First-principles data

compound & space group & method & result \\
\hline
ZrSi2C3 & #25 & HSE06 & theoretical direct band gap 1.607 eV \\
PrMn2Si2 & #139 & PBEsol+SOC & net magnetic moment μ 1.0 μB/atom \\
GaAl2Ge & R3m & LDA (VWN) & theoretical E_gap 0.0 eV \\
MoCo2B4 & Immm & optB88-vdW & density of states within about 0.2 eV of the Fermi energy 0.282 states/eV per atom \\